Computed values

With HISS, we obtain for H at an interstitial site in amorphous In-Ti oxide (In:Ti = 5:1 at. ratio) (Fermi level at the conduction band minimum, against ½H2) (remark: a learned potential made the glass; the activation energy is too high, to judge by measurements on In-Ga-Zn oxides) a standard deviation over samples of the minimum E_form plus long-range migration barrier, charge state +1 of 0.09 eV.